First-principles data

Calculations on Sr2CoPdO4 (space group Pc) with r2SCAN+U yield an E_form of -2.06 eV per atom.